Compound & Space group & Case & Theory & r2SCAN electron-phonon coupling constant λ including any spin-orbit correction \\
\hline
RbCrN$_{2}$ & Fd-3m, no. 227 & spin-orbit: if heavy & linear response in r²SCAN & 0.55 \\
CuBe & R-3m, no. 166 & spin-orbit: if heavy & linear response in r²SCAN & 0.40 \\
TiVC$_{2}$ & Pmmn, no. 59 & spin-orbit: if heavy & linear response in r²SCAN & 0.80 \\
3C-Ag & - & - & linear response in r²SCAN & 0.14 \\